First-principles data

ferroelectric orthorhombic HfO₂, H at an interstitial site, spin-polarized, total moment 1 μB at charge state 0 and 0 μB at charge state -1, not the lowest-energy structure but a metastable one at charge state 0 | DD-r²SCAN (remark: one charge is never the lowest (negative U); such barriers missed their lab check, and real ones can be far lower) | Marcus capture barrier (electron capture at charge 0) 0.31 eV | Marcus capture barrier (hole capture at charge -1) 0.08 eV
amorphous In-Ga oxide (In:Ga = 1:5), In atom (bonded to 6 O; to 5 O without the defect; 3.92 Å from the defect) at interstitial H (charge -1; as H on metal; nearest metals Ga at 1.7 Å, Ga at 1.8 Å, Ga at 2.3 Å, Ga at 2.8 Å and In at 3.3 Å) | DFT (r2SCAN) (remark: not checked against measurements; a learned potential made the glass; usually not the lowest form at this charge; without the cell's charged background, about 0.2 eV higher per unit of positive charge; with the core hole its sign may differ) | initial-state In 1s binding-energy shift (relative to its element's mean in the defect-free film) 0.27 eV | initial-state In 1s binding-energy shift (relative to the same atom without the defect) -0.08 eV
delta-Ni₂Al₃ in #164, relaxed using the r2SCAN functional | DFT (r2SCAN) | product ρλ of resistivity and mean free path (constant mean free path, along a) 12.3 ×10⁻¹⁶ Ω m² | product ρλ of resistivity and mean free path (constant mean free path, along c) 20.7 ×10⁻¹⁶ Ω m² | product ρλ of resistivity and mean free path (constant mean free path, from the conductivity's mean over directions) 14.3 ×10⁻¹⁶ Ω m²
aqueous conversion of [CdF(OH)(H2O)3] (distorted trigonal bipyramidal, singlet) to [CdF(OH)(H2O)2] (tetrahedral, singlet), equation balanced using liquid H2O | r²SCAN-D4/SMD//B3LYP-D4 with no outer waters (remark: not checked against measurements; a structure keeps a stray imaginary mode) | standard Gibbs energy change at 25 °C 3.3 kJ/mol
gas-phase reaction AlMeCl2 + NH3 → AlCl2(NH2) + CH4 | r²SCAN-D4//PBE0-D3(BJ) (remark: not checked against measurements; the barrier from the reactants' complex may be much higher) | activation enthalpy at 298 K (one step, from separated reactants) -6.4 kJ/mol
gas-phase EI fragmentation pathway AsHF₂ + e⁻ → AsF₂ + H⁺ + 2e⁻ | ωB97M-V//ωB97X-D3(BJ) (remark: not checked against measurements) | thermochemical threshold energy at 0 K 16.27 eV
gaseous SnF2Cl, name: chlorodifluorotin | ωB97X-D3(BJ) | Hirshfeld charge on the Sn atom 0.70 e | Hirshfeld charge on each F atom -0.28 e | Hirshfeld charge on the Cl atom -0.14 e | Hirshfeld spin population on the Sn atom 0.63 | Hirshfeld spin population on each F atom 0.10 | Hirshfeld spin population on the Cl atom 0.17
gas-phase dissociative electron attachment e⁻ + GeMe2F → GeMeF + CH3⁻ | CCSD(T)//ωB97X-D3(BJ) (remark: not checked against measurements) | thermochemical threshold energy at 0 K 1.57 eV
the gas-phase reaction SiH3(NsBu2) → SiH3 + NsBu2 | a collision-limit estimate on r²SCAN-D4//PBE0-D3(BJ) (remark: not checked against measurements) | log10 of an upper bound on the high-pressure rate constant in s⁻¹ (200 °C) -16.9 | log10 of an upper bound on the high-pressure rate constant in s⁻¹ (300 °C) -10.6 | log10 of an upper bound on the high-pressure rate constant in s⁻¹ (400 °C) -6.3
low-density a-InGaZnO₄ (ρ = 5.53 g/cm³), In atom (bonded to 5 O; 3.26 Å from the defect) at interstitial H (charge -1; as a hydroxyl; nearest metals Zn at 2.4 Å, Zn at 2.5 Å, Zn at 2.6 Å, In at 3.3 Å and Ga at 3.4 Å) | DFT (r2SCAN) (remark: such values missed their lab check, which had only other elements; a learned potential made the glass; it may ionize in a larger cell; metals trap two of the electrons, and in HSE06 such forms are almost never as stable as charge +1; includes a lasting rearrangement of the glass) | quadrupole coupling C_Q of ¹¹⁵In -264 MHz | field-gradient asymmetry η 0.14
Zn(C₂H₅)F adsorbed on the W(110) surface | rev-vdW-DF2 (remark: this method missed its lab check; an adsorbate has partly split) | adsorption energy (negative if bound) -2.07 eV | formation energy (against Zn(s), CH4(g), HF(g) and H2(g)) -0.31 eV
Sc-doped monoclinic HfO₂ (P21/c) with Sc on 6.25% of cation sites and charge-compensating vacancies on 1.56% of O sites, zero stress, one Hf₃₀Sc₂O₆₃ special quasirandom structure (SQS) | r²SCAN+rVV10 | mean Bader charge of Sc 2.11 e | mean Bader charge of Hf 2.72 e | mean Bader charge of O -1.36 e
interstitial hydrogen in amorphous gallium zinc oxide (Ga:Zn = 2:1), 168-atom cell, configuration 6 | r²SCAN + transition-state theory (remark: a learned potential made the glass; the activation energy is too high, to judge by measurements) | activation energy of the defect's diffusivity (charge +1, 100 to 400 °C) 1.28 eV | log10 of the diffusivity's Arrhenius prefactor in cm²/s (charge +1, 100 to 400 °C) -1.1
gas-phase reaction CH3C(CH2)NH2 → CH3CCH + NH3 | optB88-vdW//PBE0-D3(BJ) (remark: not checked against measurements) | reaction enthalpy at 298 K 137.8 kJ/mol
anatase TiO₂ (112) (bulk I41/amd, free-standing slab, 6 cation layers), 2 Cl in place of one O, substitution density 1 per 29 Å² on each surface | PBEsol on r²SCAN+rVV10 geometries (remark: not checked against measurements) | surface energy (mean of both faces, relative to the crystal and free HCl and H2O at 0 K) 0.47 J/m² | energy change from the bare film (per O replaced by 2 Cl, taking up HCl and giving off H2O, negative if favorable) -0.746 eV | magnitude of the difference between its faces' vacuum levels 0.00 eV
amorphous In-Ga-Zn oxide (In:Ga:Zn = 3:1:2), Zn atom (bonded to 5 O; 3.86 Å from the defect) at interstitial H (charge +1; as a hydroxyl; nearest metals Zn at 2.3 Å, Zn at 2.5 Å, Zn at 2.5 Å, In at 2.6 Å and In at 2.7 Å) | LAK on r²SCAN geometries (remark: such values missed their lab check; a learned potential made the glass) | quadrupole coupling C_Q of ⁶⁷Zn -28.4 MHz
the gas-phase dissociative electron attachment e⁻ + HOCl → OH + Cl⁻ | r²SCAN-D4//ωB97X-D3(BJ) (remark: not checked against measurements) | thermochemical threshold energy at 0 K -1.29 eV
the gas-phase reaction Al(CH3CH(CH3)O)Cl2 → AlHCl2 + CH3C(CH3)O | PBE0-D3(BJ) (remark: the same calculation in ωB97M-V missed its lab check on main-group barriers; the saddle lies below the separated products) | activation enthalpy at 298 K (one step) 112.1 kJ/mol | activation entropy at 298 K and 1 bar (one step) -5 J/(mol K)
iPrOH adsorbed on bare TiN(100), adsorbed without dissociation, 0.86/nm² | r²SCAN+rVV10 | net Bader charge on the adsorbate -0.03 e | work function change on adsorption -0.43 eV
cyclo[CCHCH(O)CHCHCH] surface species on iridium (111) | rev-vdW-DF2 | net Bader charge on the adsorbate -0.65 e | work function change on adsorption (one adsorbate per 1.03 nm²) -0.87 eV | highest harmonic wavenumber of the adsorbate 3065 cm-1
SiCl3OC(CH3)(CHC(CH3)(O)) adsorbed on Ru/Si-terminated CsCl-type RuSi(110) | optB88-vdW//rev-vdW-DF2 (remark: the same calculation in rev-vdW-DF2 missed its lab check; a lower, chelated state may have been missed) | adsorption energy (negative if bound) -1.33 eV | formation energy (against CH4(g), H2O(g), SiH4(g), HCl(g) and H2(g)) 0.95 eV
gas-phase reaction Pb(NMe2)2 → Pb(NMe2) + NMe2 | PBE0-D3(BJ) | Pb-N distance to the leaving ligand in the reactant 2.140 Å | total Wiberg-Mayer bond order to the leaving ligand 0.97 | relaxed force constant of the bond that breaks 230 N/m | Bader charge on the leaving ligand in the reactant -0.51 e | electronic dissociation energy to unrelaxed fragments 218 kJ/mol
single-layer NbOI₂ sheet with the NbOI₂-type lattice, in a form that is antipolar, with alternate rows of cells reversed, on the polar form's lattice | DFT (r2SCAN) (remark: not checked against measurements) | energy relative to the polar form 0.4 meV per 8-atom cell
(42-61) twin boundary in hexagonal close-packed ruthenium | DFT (r2SCAN) (remark: this method missed its lab check) | grain boundary energy 2.023 J/m² | excess volume per area 0.29 Å
SiO₂/4H-SiC (polar faces, model 4), C atom (bonded to 1 H at 1.09 Å and 3 C at 1.64 Å; 0.9 Å into the 4H-SiC from the interface at the Si face (0001) of 4H-SiC) in a stack | HSE06 ΔSCF (remark: atoms' shifts narrowly missed their lab check; one small model of the interface) | core-level C 1s binding-energy shift (relative to the mean line inside the 4H-SiC) 2.77 eV
CHCCHO adsorbed on the Co(0001) surface | rev-vdW-DF2 | shortest bond from adsorbate C to surface Co 1.93 Å | shortest bond from adsorbate O to surface Co 2.01 Å | C-H bond length within the adsorbate 1.10 Å | longest C-C bond length within the adsorbate 1.43 Å | C-O bond length within the adsorbate 1.36 Å
the aqueous half-reaction [Mn(NH3)4(H2O)2]³⁺ + e⁻ ⇌ [Mn(NH3)4(H2O)2]²⁺ | ωB97M-V/C-PCM//B3LYP-D4 with no outer waters and a literature proton hydration energy (remark: the same calculation in ωB97M-V/SMD missed its lab check) | standard reduction potential vs SHE 1.63 V
gas-phase dissociative electron attachment e⁻ + MgH(tBu) → Mg(tBu) + H⁻ | CCSD(T)//ωB97X-D3(BJ) (remark: not checked against measurements) | thermochemical threshold energy at 0 K 2.15 eV
gaseous NiCl2⁻, doublet, anion of: nickel dichloride | ωB97X-D3(BJ) | Ni-Cl distance (center to ligand) 2.158 Å | Cl-Ni-Cl angle 180 degrees
the gas-phase abstraction MoOF4 + SiCl3 → MoOF3 + SiCl3F | CCSD(T)//ωB97X-D3(BJ) (remark: the same calculation in ωB97M-V missed its lab check on transition metals' reaction enthalpies) | reaction enthalpy at 298 K -221.2 kJ/mol
normal spinel MgAl₂O₄, La atom occupying a Mg lattice site | r²SCAN with HSE06 band edges (remark: a further charge may be stable; this method missed its lab check) | highest stable charge 1 e | lowest stable charge 0.00 e
Br⁻ formation from gaseous IrBr(CO) by electron-induced ion-pair dissociation, leaving Ir(CO)⁺ | CCSD(T)//ωB97X-D3(BJ) (remark: not checked against measurements) | thermochemical threshold energy at 0 K 8.18 eV